[r2SCAN+U] orthorhombic manganese(II) fluoride (Pbcn), at a temperature of 300 K: a-axis lattice thermal conductivity = 4.0 W/m·K, phonon thermal conductivity along b = 3.9 W/m·K, lattice thermal conductivity along the c axis = 4.7 W/m·K; vs measured: MnF2 (P42/mnm): thermal conductivity = 7.7 W/(m K) (single crystal, along a, 300 K)
[r2SCAN] tetragonal Sr4PbO5 (I4) (remark: without LO-TO splitting): ω_max(Γ) = 362 cm^-1
[r2SCAN] rhombohedral Cu4SnP10 (R3m): orientation-averaged linear CTE (100 K) = 5.2 10⁻⁶/K, orientation-averaged linear CTE (200 K) = 8.2 10⁻⁶/K, orientation-averaged linear CTE (300 K) = 9.6 10⁻⁶/K, orientation-averaged linear CTE (400 K) = 10.2 10⁻⁶/K, orientation-averaged linear CTE (500 K) = 10.5 10⁻⁶/K, orientation-averaged linear CTE (700 K) = 10.8 10⁻⁶/K
[r2SCAN] Tb3WO6(BO3) (P63): average on-site force constant of Tb = 220 N/m, average on-site force constant of W = 693 N/m, average on-site force constant of B = 652 N/m, average on-site force constant of O = 261 N/m
[r2SCAN+U] monoclinic FeGa2(PO4)3 (C2): highest lattice vibrational frequency = 1187 cm^-1, zone-center wavenumber νLO of the highest longitudinal mode = 1185 cm^-1, ⟨ωph⟩ = 499 cm^-1, first-moment Debye temperature = 956 K, width of the widest forbidden frequency range between phonon bands = 324 cm^-1, zero-point energy (ZPE) = 92.7 meV/atom
[r2SCAN + SOC] rhombohedral Al6C3N2 (R-3m) (remark: The undoped crystal's own electrons and holes change the coefficient by 10 μV/K or more up to 10²⁰ per cm³ at 300 K, up to 10²¹ at 600 K and up to 10²¹ at 900 K, and the second set's often at heavier doping and lower temperature too. Those values, of which some even have their sign reversed, hang on the gap, and on giving electrons and holes the same relaxation time. r2SCAN can close a real gap. HSE06 gives these bands a gap of 0.40 eV): intrinsic electrical conductivity in the a direction divided by the relaxation time at 300 K = 9.2 ×10¹⁸ per Ω m s, intrinsic electrical conductivity in the a direction divided by the relaxation time at 600 K = 19 ×10¹⁸ per Ω m s, intrinsic electrical conductivity in the a direction divided by the relaxation time at 900 K = 28 ×10¹⁸ per Ω m s, undoped electrical conductivity over relaxation time along the c axis at 300 K = 0.024 ×10¹⁸ per Ω m s, undoped electrical conductivity over relaxation time along the c axis at 600 K = 0.043 ×10¹⁸ per Ω m s, undoped electrical conductivity over relaxation time along the c axis at 900 K = 0.063 ×10¹⁸ per Ω m s
[HSE06 + SOC] orthorhombic YCuSnSe2S (Cmcm), hole-type charge carriers: 600 K Seebeck coefficient when doped to 1e+18 carriers per cubic centimeter = 658 μV K⁻¹, 600 K Seebeck coefficient when doped to 1e+19 carriers per cubic centimeter = 462 μV K⁻¹, 600 K Seebeck coefficient when doped to 1e+20 carriers per cubic centimeter = 283 μV K⁻¹, 600 K Seebeck coefficient when doped to 1e+21 carriers per cubic centimeter = 133 μV K⁻¹
[HSE06 + SOC] trigonal BaBiNbO6 (P-31c), mobile electrons: 600 K Seebeck coefficient when doped to 1e+18 carriers per cubic centimeter = -611 μV K⁻¹, 600 K Seebeck coefficient when doped to 1e+19 carriers per cubic centimeter = -413 μV K⁻¹, 600 K Seebeck coefficient when doped to 1e+20 carriers per cubic centimeter = -218 μV K⁻¹, 600 K Seebeck coefficient when doped to 1e+21 carriers per cubic centimeter = -50 μV K⁻¹
[r2SCAN] CaHfS3 (Pnma), at 300 K: heat-carrier mean free path (median) = 34 nm, median phonon group velocity (heat-carrying modes) = 2.4 km/s, κ-weighted median phonon relaxation time = 11 ps
[r2SCAN] orthorhombic BaNd2O4 (Pnma): r.m.s. amplitude of vibration of barium parallel to the a axis at 298 K = 0.087 Å, √⟨u_b²⟩ of Ba at 298 K = 0.088 Å, rms vibrational amplitude of barium in the c direction at 298 K = 0.090 Å, r.m.s. amplitude of vibration of neodymium parallel to the a axis at 298 K = 0.076 Å, √⟨u_b²⟩ of Nd at 298 K = 0.065 Å, rms vibrational amplitude of neodymium in the c direction at 298 K = 0.073 Å
[HSE06 + SOC] monoclinic magnesium tetrafluoroborate (C2/m), hole-type charge carriers (remark: The holes are so heavy that they may hop rather than move in bands, which the calculation assumes): maximum PF/τ at 300 K = 11 ×10¹⁰ W/(m K² s), maximum PF/τ at 600 K = 12 ×10¹⁰ W/(m K² s), maximum PF/τ at 900 K = 13 ×10¹⁰ W/(m K² s)
[r2SCAN] triclinic BaNb2F12 (P1): maximum longitudinal piezoelectric modulus e = 0.50 C/m², highest piezoelectric d constant for shear deformation = 46.1 pC/N, largest longitudinal piezoelectric voltage constant = 380 mV m/N, maximum k_t² = 5.9 %, max. thickness-shear k² = 9.4 %, largest effective transverse piezoelectric coefficient of a clamped film = 0.39 C/m²
[r2SCAN] tetragonal Ta4Fe4Si7 (I4/mmm): highest lattice vibrational frequency = 492 cm^-1, ⟨ωph⟩ = 260 cm^-1, first-moment Debye temperature = 499 K, width of the widest forbidden frequency range between phonon bands = 0 cm^-1, zero-point energy (ZPE) = 48.3 meV/atom, specific heat cv at 298 K = 0.283 J g⁻¹ K⁻¹
[r2SCAN] hexagonal Cr3AlC2 (P6_3/mmc) (remark: without LO-TO splitting): ω_max(Γ) = 660 cm^-1
[r2SCAN+rVV10] orthorhombic gadolinium tritelluride (Cmcm): net magnetic moment μ = 0.00 μ_B/atom
[r2SCAN] rhombohedral Mg2InTaO6 (R3): spontaneous polarisation = 82.5 μC/cm2, ferroelectric switching barrier (upper bound) = 86.4 meV/atom, upper limit on the depth of the polar energy well = 49.3 meV/atom, intrinsic coercive field Ec (upper bound) = 56.5 MV/cm, excess energy of the non-polar reference phase over the polar crystal = 49.3 meV/atom
[r2SCAN] Ba3AlO4 (Pnma): one-dimensional rms displacement of Ba atoms at 0 K = 0.038 Å, one-dimensional rms displacement of Al atoms at 0 K = 0.044 Å, one-dimensional rms displacement of O atoms at 0 K = 0.066 Å
[r2SCAN] hexagonal Nb4GaC3 (P6_3/mmc): average vibrational frequency of the niobium atoms = 213 cm^-1, average vibrational frequency of the gallium atoms = 141 cm^-1, average vibrational frequency of the carbon atoms = 590 cm^-1
[r2SCAN+rVV10] SrIn2S4 (Cccm): one-dimensional rms displacement of Sr atoms at 0 K = 0.047 Å, one-dimensional rms displacement of In atoms at 0 K = 0.042 Å, one-dimensional rms displacement of S atoms at 0 K = 0.054 Å
[r2SCAN] rhombohedral Zr8C5N3 (R-3m): plasma frequency along the a axis = 5.7 eV, c-axis plasma frequency = 5.6 eV
[r2SCAN] cubic titanium pyrophosphate (Pa-3): electronic contribution to the dielectric constant = 3.43, ionic contribution to the dielectric constant = 10.2, refractive index = 1.85, Δn = 0.000, normal-incidence reflectivity from ε∞ = 0.089, electronic polarizability αe = 14.4 Å³ per formula unit
[r2SCAN+U+rVV10 and HSE06] Rb3V2Br9 (P63/mmc): static εr = 6.9
[r2SCAN] Li2PtO3 (C2/m): position of the strongest infrared absorption band = 517 cm^-1, IR intensity of the most intense mode = 560 km/mol, ΣI_IR = 3622 km/mol, frequency of the highest polar LO mode = 667 cm^-1
[r2SCAN] Ba4InNbO8 (Cmmm): E_above_hull = 0.0 meV/atom, crystal binding energy relative to isolated atoms = 5.73 eV atom⁻¹, mass density = 6.34 g/cm³